formula, space group, theory, V/N [Å³ per atom]
Al₂ScYN₄, C2/m, PBEsol, 10.6